{"compound": "monoclinic CoAsP", "space_group": "P21/c", "method": "the study of doping limits (r2SCAN, against HSE06's band edges)", "p-type Fermi-level pinning energy above the valence-band maximum [eV]": -0.54, "n-type dopability limit below the conduction-band minimum (CBM) [eV]": -0.77}
{"compound": "rhombohedral Sn14RuTe13", "space_group": "R-3", "method": "PBEsol", "mass per unit volume [g/cm^3]": 6.89, "energy relative to the most stable decomposition products [meV atom⁻¹]": 73, "density of states at the Fermi level [per eV per atom]": 0.37}
{"compound": "tetragonal Mg5Te4S", "space_group": "I-4m2", "method": "r2SCAN+rVV10", "modulus of rigidity (G) [GPa]": 14, "Young modulus [GPa]": 38}
{"compound": "In2Ga13RhO24", "space_group": "P1", "system": "wavelength: 405, thickness: 1000, diameter: 30, bias: 2, gap: own, bands: semilocal", "method": "AMSET (on r2SCAN's bands)", "electron drift mobility in the photodiode [cm²/(V s)]": 176.6, "hole drift mobility in the photodiode [cm²/(V s)]": 2.5}
{"compound": "orthorhombic MgZnSiO4(100) surface", "space_group": "Pnma", "method": "r2SCAN", "surface energy [J/m2]": 1.19}
{"compound": "monoclinic BaY2Hf4Se12", "space_group": "C2/m", "method": "r2SCAN", "bulk elastic modulus [GPa]": 26}
{"compound": "monoclinic Zn9O8(OH)F(100) surface", "space_group": "Pm", "method": "HSE06, as a correction to r2SCAN+rVV10", "HSE06 ionisation potential (IP) [eV]": 9.01, "EA (HSE06, most stable surface) [eV]": 6.32}
{"compound": "tetragonal In2AsP(102) surface", "space_group": "I-42d", "method": "r2SCAN", "surface energy [J/m2]": 0.65}
{"compound": "tetragonal LaNi2SbP(102) surface", "space_group": "P4/nmm", "system": "NSP calculation", "method": "r2SCAN", "surface energy [J/m2]": 1.04}
{"compound": "monoclinic NaCaHO", "space_group": "Pm", "method": "r2SCAN", "magnetic moment per atom [μB per atom]": 0.00}
{"compound": "tetragonal ThCr2Si2", "space_group": "I4/mmm", "method": "r2SCAN", "mass per unit volume [g/cm^3]": 7.25, "energy relative to the most stable decomposition products [meV atom⁻¹]": -164, "cohesive energy (E_coh) [eV atom⁻¹]": 5.02, "density of states at the Fermi level [per eV per atom]": 0.33, "experiment": "density = 7.53 g/cm³ (ThCr2Si2 type, X-ray density, X-ray diffraction)"}
{"compound": "monoclinic Li2Co12Ni7", "space_group": "P2/m", "method": "r2SCAN", "remark": "the magnetic order is undecided", "highest magnetic moment on any atom [Bohr magnetons]": 2.02, "saturation magnetic polarisation J_s [T]": 1.33, "absolute spin polarisation at the Fermi level [%]": 59, "ferromagnetic stabilization energy relative to the lowest competing magnetic order [meV per magnetic atom]": 0.0}